Computed values

Task: estimate the DFT-PBE result for Pb2ZrHfO6 (P4mm).
Answer: mean electron effective mass 0.33 electron masses

Task: estimate the rev-vdW-DF2 result for ordered Sn₀.₅Ge₀.₅C (Cm, #8) (ε_biax = +1% in the (001) plane).
Answer: mean electron effective mass 0.22 electron masses